ZnMgS2 [P3m1, no. 156] was studied in DFT-PBE, where its V/N equals 21.6 Å3/atom.
K4Ta3NbO12 [R-3m] was studied in DFT-r2SCAN, where its magnetic moment per atom equals 0.00 μB per atom.
OsV3 [Fm-3m, no. 225] was studied in PBEsol, harmonic, where its softest optical mode frequency at q = 0 in GGA-PBEsol (negative if unstable) equals 223 1/cm, its ω_max(Γ) (PBEsol, no NAC) equals 311 1/cm, its PBEsol frequency of the softest cell-doubling mode (negative values denote imaginary modes) equals 133 1/cm, its PBEsol frequency of the most unstable phonon mode (negative, or 0 if no mode is unstable) equals 0 1/cm, its highest phonon frequency calculated with PBEsol equals 347 1/cm and its average phonon frequency (PBEsol) equals 238 1/cm.
Within r2SCAN+rVV10, Nb3SbTe3 [P63/m, no. 176] is found to have a V/N of 25.6 Å3/atom.
Within DFT-r2SCAN, Ir2PaLu [P21/c, no. 14] is found to have a formation enthalpy of -1.01 eV atom⁻¹.
Within DFT-HSE06, Pb3O2S [I4/mmm] is found to have a computed bandgap of 0.43 eV.
KC8Br [Pmmm, no. 47] was studied in r2SCAN+rVV10, where its formation enthalpy equals -0.35 eV atom⁻¹.
Within DFT-r2SCAN, Ag3SbS4 [P3121] is found to have a V/N of 23.2 Å3/atom.
Within DFT-r2SCAN, Fe2BaO2S2 [Fmmm, no. 69] is found to have a V/N of 21.6 Å3/atom.
SCl5PO [P21/m, no. 11] was studied in r2SCAN+D4, where its formation enthalpy equals -0.85 eV atom⁻¹.
Within DFT-PBE, BiVO4 [P3221] is found to have a computed smallest direct gap of 2.66 eV.
Zr3Hf2N6 [C2/m, no. 12] was studied in DFT-r2SCAN, where its formation enthalpy equals -1.85 eV atom⁻¹.
Rb3Mo2Cl9 [P-3m1] was studied in r2SCAN+U, where its density equals 3.24 g/cc and its E_compound − E_competing phases equals 27 meV/atom.
KCd4Sb3 [R-3m] was studied in DFT-HSE06, where its computed bandgap equals 0.06 eV.
AcPt2 [I41/amd] was studied in DFT-r2SCAN, where its density equals 13.81 g/cc, its cohesive energy per atom equals 6.07 eV atom⁻¹ and its D(EF) equals 0.437 per eV per atom.
Within DFT-HSE06, NaCaP [P4/nmm] is found to have a computed bandgap of 2.10 eV.
Within DFT-r2SCAN, Cu4LaCl12 [Im-3, no. 204] is found to have a density of 3.61 g/cc, an E_compound − E_competing phases of 110 meV/atom, a cohesive energy per atom of 3.15 eV atom⁻¹ and a D(EF) of 0.43 per eV per atom.
HfMnPt2 [I4/mmm] was studied in DFT-r2SCAN, where its largest atom-resolved magnetic moment equals 4.08 μ_B, its saturation magnetization equals 0.00 T, its magnitude of the spin polarization at the Fermi level equals 0.0 % and its energy change from FM to the most stable non-FM ordering equals -15 meV per magnetic atom.
Within r2SCANh, CuLu3SiS7 [P63, no. 173] is found to have a V/N of 19.3 Å3/atom.
Measurements on ZrAl3 (tetragonal, I4/mmm) find a density of 4.1 g/cm³. Within DFT-PBE, L12 zirconium trialuminide is found to have a density of 4.13 g/cc, an E_compound − E_competing phases of 27 meV/atom, a cohesive energy per atom of 4.58 eV atom⁻¹ and a D(EF) of 0.45 per eV per atom.
KAuSe [Cmcm] was studied in DFT-PBE, where its density equals 5.37 g/cc, its E_compound − E_competing phases equals -40 meV/atom and its cohesive energy per atom equals 2.93 eV atom⁻¹.
La2Rh3IrSi4 [Ibam] (substrate: Si(001)) was studied in DFT-r2SCAN, where its strain ε at the optimal simple lattice match with Si(001) equals 6.6 % and its MCIA on the silicon (001) substrate for mismatch up to 2% equals 133 Å².
Within DFT-r2SCAN, LiAsO2 [C2/c] is found to have a V/N of 13.2 Å3/atom.
Within DFT-HSE06, barium calcium tungstate [I4/m, no. 87] is found to have a formation enthalpy of -2.85 eV atom⁻¹.